InF3(01-12), reaction In* + 3 F* + 3 C2H6(g) → In vacancy + In(C2H5)3(g) + 3 HF(g) at a top In atom (originally bonded to 6 F), 1.17 nm² cell | r2SCAN+rVV10 (remark: this method missed its lab check on which materials etch) | overall reaction energy per atom removed: 8.03 eV
five-coordinate site of α-AlF3(01-12), reaction Al* + 3 F* + 3 Sn(acac)2(g) → Al vacancy + Al(acac)3(g) + 3 SnF(acac)(g) at a top Al atom (originally bonded to 5 F), 1.92 nm² cell | RPBE//r2SCAN+rVV10 (remark: r2SCAN+rVV10 missed its lab check on which materials etch) | overall reaction energy per atom removed: 1.33 eV
amorphous Al2O3 with 7.2 F/nm², reaction Al* + 3 F* + HBr(g) → Al vacancy + AlF2Br(g) + HF(g) at a top Al atom (originally bonded to 2 O and 2 F), 1.11 nm² cell | RPBE//r2SCAN+rVV10 (remark: r2SCAN+rVV10 missed its lab check on which materials etch; one patch of a glass that a learned potential made; the surface is metastable, as it has a lower form) | overall reaction energy per atom removed: 1.94 eV
bulk NiCl2 crystal (R-3m), etch reaction NiCl2(s) + 2 PEt3(g) → NiCl2(PEt3)2(g) | ωB97M-V//r2SCAN+rVV10 (remark: only r2SCAN+rVV10 has a lab check's verdict; another spin state is close in energy) | overall reaction energy per atom removed: -0.49 eV
β-ZrF4(100) with one added ZrF4 unit, reaction Zr* + 4 F* + 4 SiCl4(g) → ZrCl4(g) + 4 SiFCl3(g) at the added Zr atom (originally bonded to 6 F), 1.54 nm² cell | r2SCAN+rVV10 (remark: this method missed its lab check on which materials etch) | overall reaction energy per atom removed: 0.65 eV
bulk BaF2 (Fm-3m), etch reaction BaF2(s) + CH4(g) → BaF(CH3)(g) + HF(g) | RPBE//r2SCAN+rVV10 (remark: only r2SCAN+rVV10 has a lab check's verdict) | overall reaction energy per atom removed: 5.58 eV
(010) YF3 surface, reaction Y* + 3 F* + 2 CH4(g) → Y vacancy + YF(CH3)2(g) + 2 HF(g) at a top Y atom (originally bonded to 8 F), 1.66 nm² cell | RPBE//r2SCAN+rVV10 (remark: r2SCAN+rVV10 missed its lab check on which materials etch) | overall reaction energy per atom removed: 8.84 eV
GaF3(01-12) at its fivefold site, reaction Ga* + 3 F* + Al(CH3)3(g) → Ga vacancy + GaF2(CH3)(g) + AlF(CH3)2(g) at a top Ga atom (originally bonded to 5 F), 2.01 nm² cell | r2SCAN+rVV10 (remark: this method missed its lab check on which materials etch) | overall reaction energy per atom removed: 3.14 eV
δ-phase ZnCl2(100), reaction Zn* + 2 Cl* + CH3OH(g) → Zn vacancy + ZnCl(OCH3)(g) + HCl(g) at a top Zn atom (originally bonded to 4 Cl), 1.82 nm² cell | r2SCAN+rVV10 (remark: this method missed its lab check on which materials etch) | overall reaction energy per atom removed: 3.62 eV
adatom on Rh(111), reaction Rh* + 3 HCOOH(g) → Rh(HCOO)3(g) + 1.5 H2(g) at the added Rh atom (originally bonded to 3 Rh), 1.55 nm² cell | r2SCAN+rVV10 (remark: not checked against measurements; r2SCAN+rVV10's magnetism here may be an artefact) | overall reaction energy per atom removed: 0.52 eV
fluorinated monoclinic HfO2(-111), with 18.3 F per nm², reaction Hf* + 4 F* + pyridine(g) → Hf vacancy + HfF4(py)(g) (py = pyridine) at a top Hf atom (originally bonded to already come out onto the surface, 6.3 Å from its site, and has 6 F), in a rebuilt form of the surface, 1.31 nm² cell | HSE06-D3(BJ)//r2SCAN+rVV10 (remark: not checked against measurements; the surface has many rebuilt forms, and lower ones may exist; the surface is metastable, as it has a lower form) | overall reaction energy per atom removed: 1.52 eV
bulk LaF3 crystal (P-3c1), etch reaction LaF3(s) + 2 HI(g) → LaFI2(g) + 2 HF(g) | ωB97M-V//r2SCAN+rVV10 (remark: only r2SCAN+rVV10 has a lab check's verdict) | overall reaction energy per atom removed: 4.79 eV
ScF3(100) at its fivefold site, reaction Sc* + 3 F* + 2 H(Me2amd)(g) → Sc vacancy + ScF(Me2amd)2(g) + 2 HF(g) (Me2amd = N,N'-dimethylacetamidinate) at a top Sc atom (originally bonded to 5 F), 1.62 nm² cell | RPBE//r2SCAN+rVV10 (remark: r2SCAN+rVV10 missed its lab check on which materials etch; the vacancy's form may be peculiar to r2SCAN+rVV10) | overall reaction energy per atom removed: 5.48 eV
bare (100) facet of MgO, reaction Mg* + 2 HCl(g) + TMEDA(g) → Mg vacancy holding 2 H + MgCl2(TMEDA)(g) (TMEDA = tetramethylethylenediamine) at a top Mg atom (originally bonded to 5 O), 1.41 nm² cell | RPBE//r2SCAN+rVV10 (remark: not checked against measurements) | overall reaction energy per atom removed: -0.86 eV
adatom on Co(0001), reaction Co* + 2 HCl(g) + PMe3(g) → CoCl2(PMe3)(g) + H2(g) at the added Co atom (originally bonded to 3 Co), 1.31 nm² cell | RPBE//r2SCAN+rVV10 (remark: not checked against measurements; another spin state is close in energy) | overall reaction energy per atom removed: -1.08 eV
a-AlOF, reaction Al* + 3 F* + HI(g) → Al vacancy + AlF2I(g) + HF(g) at a top Al atom (originally bonded to 4 F and 2 O), in a rebuilt form of the surface, 1.39 nm² cell | r2SCAN+rVV10 (remark: this method missed its lab check on which materials etch; one site of one small amorphous model) | overall reaction energy per atom removed: 5.91 eV